DFT results

formula & system & theory & remark & ⁹¹Zr nuclear quadrupole coupling constant (NQCC) [MHz] \\
\hline
monoclinic zirconium dioxide & complex formed by Nb at the Zr position and Cl at the O position (Nb$_{\mathrm{Zr}}$–Cl$_{\mathrm{O}}$), charge 0, spin 1, on the O site with 3 Zr at a mean 2.09 Å, about C1 symmetry, nucleus: Zr with 6 O at 2.04 to 2.26 Å and 1 Cl at 2.62 Å, 3.6 Å from the atom with the most spin & PBEsol on HSE06 geometries & not checked against measurements & -37.3 \\